Calculated properties

We ran PET-OMAD-S (machine-learned potential) on Sc8P4SeS3 (space group Fmm2) and found that its volume is 17.9 Å³ per atom.